Simulation summary

formula  symmetry  case  functional  result
RhSiTe  P21/c  electrons in the conduction band  HSE06+SOC  maximum power factor per unit relaxation time (PF/τ) at 300 K 25 ×10¹⁰ W/(m K² s); maximum power factor per unit relaxation time (PF/τ) at 600 K 65 ×10¹⁰ W/(m K² s); maximum power factor per unit relaxation time (PF/τ) at 900 K 92 ×10¹⁰ W/(m K² s)
Bi2O2S  Pnnm  electrons in the conduction band  HSE06+SOC  highest power factor normalised by the relaxation time at 300 K with a Seebeck coefficient of magnitude no less than 100 microvolts per K 2.1 ×10¹⁰ W/(m K² s); highest power factor normalised by the relaxation time at 600 K with a Seebeck coefficient of magnitude no less than 100 microvolts per K 5.9 ×10¹⁰ W/(m K² s); highest power factor normalised by the relaxation time at 900 K with a Seebeck coefficient of magnitude no less than 100 microvolts per K 16 ×10¹⁰ W/(m K² s)
gahnite (ZnAl2O4)  -  electrons in the conduction band  HSE06+SOC  maximum power factor per unit relaxation time (PF/τ) at 300 K 2.5 ×10¹⁰ W/(m K² s); maximum power factor per unit relaxation time (PF/τ) at 600 K 7.0 ×10¹⁰ W/(m K² s); maximum power factor per unit relaxation time (PF/τ) at 900 K 13 ×10¹⁰ W/(m K² s)
cubic HgTe  F-43m  hole transport  HSE06+SOC  maximum power factor per unit relaxation time (PF/τ) at 300 K 3.8 ×10¹⁰ W/(m K² s); maximum power factor per unit relaxation time (PF/τ) at 600 K 13 ×10¹⁰ W/(m K² s); maximum power factor per unit relaxation time (PF/τ) at 900 K 28 ×10¹⁰ W/(m K² s)